| compound | method | remark | intrinsic forward barrier from the minimum immediately before the transition state [eV] | Ea,rev from the local minimum directly following the TS [eV] |
|---|---|---|---|---|
| SiH₃Br dissociation into SiH₃ and Br on HfSi(210) | non-spin-polarized r2SCAN+rVV10//rev-vdW-DF2 | the same calculation in rev-vdW-DF2 missed its lab check; these minima needn't be the lowest | 0.233 | 0.101 |